Computed values

| Crystal | Space group | Case | Theory | Remark | Result |
|---|---|---|---|---|---|
| InGaZnO4 (space group R3m) doped with 1.4×10²¹ cm⁻³ Ce on 11.1% of the Zn sites | - | Ga and Zn ordered into separate layers, periodic impurities in the neutral charge state, lattice vectors from r2SCAN before doping, SOC off | HSE06 on r²SCAN geometries | not checked against measurements; unreliable, as the coarse k-mesh may polarize the carriers falsely | total magnetic moment per dopant 1 Bohr magnetons; μ(Ce) 0.93 Bohr magnetons; spin moment on the atoms adjacent to Ce -0.02 Bohr magnetons |
| cubic hafnium(III) nitride | #225 | free-standing (111) slab, 1.17 nm thick,, 9 atomic planes, top and bottom surfaces terminated by hafnium | DFT (r2SCAN) | magnetic here, unlike the bulk, perhaps spuriously | relaxed interlayer spacing d_1,2 (layers numbered from the top) 1.315 Å; relaxed interlayer spacing d_2,3 (layers numbered from the top) 1.242 Å; relaxed interlayer spacing d_3,4 (layers numbered from the top) 1.334 Å |